Calculated properties

Calculations on monoclinic Zn2Si2As3P [C2, monoclinic] with HSE06 + SOC yield an intrinsic electron or hole concentration at 900 K of 1.2e+15 cm⁻³.
With r2SCAN + SOC, we obtain for conduction electrons in monoclinic Cu2CdGeTeS3 [Cm, monoclinic] (remark: The undoped crystal's own electrons and holes change the coefficient by 10 μV/K or more up to 10¹⁸ per cm³ at 600 K and up to 10¹⁹ at 900 K, and the second set's often at heavier doping and lower temperature too. Those values hang on the gap, and on giving electrons and holes the same relaxation time. r2SCAN usually makes a gap too narrow. HSE06 gives these bands a gap of 1.17 eV) a S (600 K, doping 1e+18 cm⁻³) of -322 μV/K, a S (600 K, doping 1e+19 cm⁻³) of -165 μV/K and a S (600 K, doping 1e+20 cm⁻³) of -92 μV/K.